DFT results

Crystal; Space group; System; Theory; Remark; Effective mass of electrons [m_e]
InN4Sc2Y; I4/mmm, No. 139; -2.4% uniaxial strain parallel to [110]; DFT-r2SCAN; -; 0.35
ordered WSe0.5Te1.5; C2/m, No. 12; -; DFT (LDA); doubtful; 0.43
In3GaSe3S; P3m1; -; DFT-PBE; -; 0.09
ordered Hg0.5Zn0.5S; P3m1, No. 156; -; GLLB-SC; -; 0.11
lead(II) titanate; Amm2, No. 38; -; DFT (LDA); -; 0.77
Ba2CaO9Ti3; P-3m1, No. 164; -; DFT-r2SCAN; -; 0.62
anhydrous lithium hydroxide; P4/nmm, No. 129; -; r²SCAN+D3(BJ); -; 0.69
CO4Sn; R-3m, No. 166; -; DFT-r2SCAN; -; 0.53
HfO8SiTiZr; P2, No. 3; -; DFT (LDA); -; 0.92
AlGaO3; Cm, No. 8; +2.4% shear deformation between [001] and [010]; DFT (LDA); -; 0.30
Bi5SbSeTe8; -; two-dimensional crystal, -1% in-plane biaxial strain; DFT-r2SCAN; -; 0.12
In3GaAlP5; Imm2; +3.6% shear strain between [100] and [010]; DFT-PBEsol; -; 0.10